First-principles data

gallium monophosphide [Pa-3]; GFN1-xTB (tight binding); Vickers hardness (empirical estimate): 6.000 GPa; longitudinal speed of sound in a polycrystal: 5.411 km/s; transverse speed of sound in a polycrystal: 3.156 km/s; elastic Debye temperature: 378.0 K [observed: GaP (F-43m): longitudinal speed of sound = 6.33 km/s, transverse speed of sound = 3.75 km/s; GaP (zincblende, F-43m): hardness = 940 kgf/mm², Debye temperature = 445 K]
ordered Sn0.5Ge2.5N4 [F-43m]; PET-OMAD-S (machine-learned potential); Vickers hardness (empirical estimate): 21.66 GPa; longitudinal speed of sound in a polycrystal: 7.841 km/s; transverse speed of sound in a polycrystal: 4.625 km/s; elastic Debye temperature: 696.7 K
SC16 gallium monoarsenide; DFT-PBEsol; Vickers hardness (empirical estimate): 6.666 GPa; longitudinal speed of sound in a polycrystal: 4.690 km/s; transverse speed of sound in a polycrystal: 2.765 km/s; elastic Debye temperature: 331.7 K [observed: GaAs (F-43m): longitudinal speed of sound = 5.09 km/s (298 K), transverse speed of sound = 3.35 km/s (single crystal, 300 K, piezoelectrically active shear mode), Debye temperature = 344 K (0 K); GaAs (cubic, F-43m): Knoop hardness = 7.35 GPa (298 K)]
ordered Ga0.5Al0.5P0.625As0.375 [Pmm2]; DFT-PBEsol; Vickers hardness (empirical estimate): 6.953 GPa; longitudinal speed of sound in a polycrystal: 6.143 km/s; transverse speed of sound in a polycrystal: 3.503 km/s; elastic Debye temperature: 418.8 K